DFT results

When the Li–Sn complex (Li_Zn–Sn_Ga) in InGaZnO₄ (P2/m, no. 10) (Ga and Zn ordered in rows, charge +1, spin 1/2, about C1 symmetry, nucleus: Ga with 5 O at 1.86 to 2.10 Å, 1.98 Å from the atom with the most spin) is calculated with PBEsol on HSE06 geometries (remark: the isotropic part lacks core polarization), the isotropic hyperfine parameter a(⁶⁹Ga) is -49.5 MHz and the axial hyperfine coupling constant b of ⁶⁹Ga (with A∥ = a + 2b) is -0.75 MHz.
When subsurface O migration toward the (101̄1) surface of Ru (4.5 at./nm² of adsorbed O (3 per simulation cell), weakest-bound atom migrating from the deeper (2.15–4.3 Å) to the shallower (≤ 2.15 Å) subsurface region, most stable site in each, others as surface spectators) is calculated with r²SCAN+rVV10 on rescaled rev-vdW-DF2 geometries (remark: not checked against measurements), the overall energy barrier without zero-point correction is 1.57 eV.
When the gas-phase abstraction Co(EtCp)2 + CH3 → Co(cyclo[C(CH2CH2)CHCHCHCH])(EtCp) + CH4 is calculated with PBE0-D3(BJ)//ωB97X-D3(BJ) (remark: the same calculation in ωB97M-V missed its lab check on transition metals' reaction enthalpies; a species has a lower, rearranged form), the 298 K reaction enthalpy is -19.1 kJ mol⁻¹.
When the removal of one surface atom as H2O(g) on pristine rutile SnO₂(110) after adsorption of 3.1 HBr/nm² (surface area of 1.29 nm² per cell) is calculated with RPBE//r²SCAN+rVV10 (remark: not checked against measurements; an upper bound; sensitive to the slab's thickness), the E_removal (easiest site found, any ligands from the surface) is 1.44 eV.
When the aqueous cleavage of the Si-Si bond of SiF3-SiF3 (a cluster model of silicon) by HF2⁻ (3 further explicit waters, etchant at 1 mol/L, associative path) is calculated with ωB97M-V/C-PCM//B3LYP-D4 (remark: this method missed its lab check), the maximum Gibbs energy rise from the reactants or any minimum to a later transition state at 25 °C is 32.9 kJ mol⁻¹ and the log10(k_Eyring/s⁻¹) per bond at 25 °C with 1 mol/L etchant is 7.0.
We ran r²SCAN+rVV10//rev-vdW-DF2 on the reaction HCN* → CH* + N* on Al/Co-terminated CoAl(110) precovered with 14.3 Al per nm² (0.91 nm² cell) (remark: not checked against measurements; the surface itself rearranges; the slab's lower magnetic state isn't used) and found that its surface reaction energy ΔE, each adsorbate in its own cell is -1.80 eV.
When (CH₃)₂NNH₂* → CH₃N(CH₂)NH₂* + H* on Ni(111) is calculated with r²SCAN+rVV10//rev-vdW-DF2 (remark: the same calculation in rev-vdW-DF2 missed its lab check), the activation barrier relative to the adsorbed reactant is 0.90 eV and the transition-state energy referenced to the vapour-phase reactant is -0.74 eV.
When Mo-site Zn in MoP (P6̄m2, no. 187) (element-rich limits at μ_i = μ_i(pure element) or where a vacancy formation energy reaches zero, other compounds neglected) is calculated with optB86b-vdW on r²SCAN geometries (remark: not checked against measurements), the solution energy of Zn under Mo-rich conditions, relative to bulk Zn is 2.80 eV and the solution energy of Zn under P-rich conditions, relative to bulk Zn is 1.43 eV.
We ran LC-ωPBE-D3(BJ)/SMD//B3LYP-D4 on Si(SiH₃)₂(OH)-H + HF₂⁻ + NH₄⁺ (aq), Si-H bond cleavage (Si cluster) (associative mechanism, 3 additional explicit waters, preformed etchant complex at 1 mol/L) (remark: this method missed its lab check) and found that its maximum Gibbs energy rise from the reactants or any minimum to a later transition state at 25 °C is 74.7 kJ mol⁻¹ and its log₁₀(k_TST/s⁻¹) per bond (25 °C, [preassociated etchant] = 1 M) is -0.3.
We ran RPBE//rev-vdW-DF2 on the reaction Ni(acac)2* → Ni(CH3C(O)CHC(CH2)O)(acac)* + H* on Ni/Si-terminated NiSi(111) precovered with 1.3 acac per nm² (1.54 nm² cell, acac: acetylacetonate) (remark: the reactant is unbound in this method, so this means little) and found that its activation barrier relative to the adsorbed reactant is 1.33 eV.
We ran LAK ΔSCF on r²SCAN geometries on a metal with a share of the trapped electrons at an O vacancy (charge 0) in amorphous indium gallium oxide with an atomic In:Ga ratio of 1:5 (remark: not checked against measurements; a learned potential made the glass; some sites include a lasting rearrangement of the glass) and found that its Ga 2p binding energy minus its mean value in the defect-free film (averaged over 50 Ga sites) is -0.46 eV, its lowest Ga 2p binding energy shift among 50 Ga sites with respect to the Ga average in the defect-free film is -1.29 eV, its shift in Ga 2p core-electron binding energy (ΔCEBE) from the Ga average of the film without defects, maximum of 50 gallium sites is 0.03 eV, its site-to-site variation (1σ) in the Ga 2p core-level shift across the 50 sites where the atom in question is Ga is 0.30 eV, its average Ga 2p chemical shift for gallium bonded to 3 O (40 sites, relative to the mean gallium binding energy in the defect-free film) is -0.48 eV and its average Ga 2p chemical shift for gallium bonded to 4 O (10 sites, relative to the mean gallium binding energy in the defect-free film) is -0.40 eV.
When polar orthorhombic (Pca21) HfO2 with Be on 3.12% of the cation sites and compensating vacancies on 1.56% of the O sites ((111) film at -2% biaxial strain, one quasi-random Hf31BeO63 cell, single domain, axis 1 the long one and 3 along the polarization as counted from fluorite) is calculated with DFT (LDA) (remark: not checked against measurements), the stiffness matrix element C11 is 437 GPa, the stiffness matrix element C22 is 405 GPa, the stiffness matrix element C33 is 366 GPa, the stiffness matrix element C23 is 140 GPa, the stiffness matrix element C13 is 149 GPa and the stiffness matrix element C12 is 191 GPa.